MgZr2Ti in #123, (110)-oriented surface, 4.3 Å thick layer
functional: HSE
remark: doubtful: it includes the strain energy of another functional's geometry
specific surface energy: 1.47 J m-2

LaIr2B2C in #139, (100)-oriented surface, 5.8 Å thick layer
functional: rev-vdW-DF2
remark: doubtful: it includes the strain energy of another functional's geometry
specific surface energy: 2.32 J m-2